- K₂PdS₂ (Immm, orthorhombic): CAM-B3LYP calculated band gap 4.96 eV
- Al₂O₃ (R3m, rhombohedral): N12-SX calculated band gap 6.59 eV [expt.: Al2O3 (α (corundum), R-3c): band gap = 9.0 eV (approximate value)]
- SbTeCl (C2/m), on the lattice of SbSeCl: r2SCAN-L calculated band gap 0.17 eV
- rocksalt SrSe: GLLB-SC calculated band gap 4.46 eV [expt.: optical gap = 3.73 eV (NaCl type, 300 K, absorption edge)]
- TiPdTe₄ (P-3m1, trigonal): PBEsol calculated band gap 0.00 eV
- Sr2Cu2SiGe (P-6m2): PBEsol calculated band gap 0.00 eV
- GaSbAs₂ (R-3m, rhombohedral), on the lattice of GaAlAs2: HSE06 calculated band gap 0.00 eV
- Hf2ZrTiN2 (Amm2): HISS calculated band gap 0.00 eV